First-principles data

Sr3NAs [Pnma] (on the lattice of Ca3NAs) was studied in DFT (PBEsol) (remark: doubtful: the gap is so narrow that the bands may be inverted), where its hole mass (harmonic mean over directions) equals 0.502 m_e.
Within r2SCAN meta-GGA, SrMgZnN2 [P2/c] is found to have a hole mass (harmonic mean over directions) of 0.411 m_e.